Co₂Cu (I4/mmm, tetragonal) by LDA -> magnetic moment per atom 1.10 Bohr magnetons per atom
Sr₂MnCoO₆ (Fm3̄m, cubic) by r2SCAN -> magnetic moment per atom 0.75 Bohr magnetons per atom
Li₂AgCrF₆ (P2₁/c, monoclinic) by r2SCAN -> magnetic moment per atom 0.30 Bohr magnetons per atom
FeGaO₂Br₂, atomically thin sheet by HSE06 -> magnetic moment per atom 0.00 Bohr magnetons per atom
La₃Ti₂CoO₉ (P4/mmm, tetragonal), at 16 GPa by r2SCAN -> magnetic moment per atom 0.08 Bohr magnetons per atom
BaSrRu₂O₆ (Imm2, orthorhombic) by rev-vdW-DF2 -> magnetic moment per atom 0.34 Bohr magnetons per atom
SmCo2Al3 (P6/mmm), +1.5% biaxial strain in the (0001) plane, other dimensions held by PBEsol (remark: doubtful: the cells may be in different spin or electronic states, so their differences needn't come from the stated change) -> magnetic moment per atom 1.01 Bohr magnetons per atom
ZrMnSi₂ (Pmn2₁, orthorhombic) by LDA -> magnetic moment per atom 0.23 Bohr magnetons per atom